Calculated properties

the gas-phase dissociative electron attachment e⁻ + BH2I → BHI⁻ + H was studied in r2SCAN-D4//ωB97X-D3(BJ) (remark: not checked against measurements), where its thermodynamic threshold energy at 0 K equals 3.27 eV.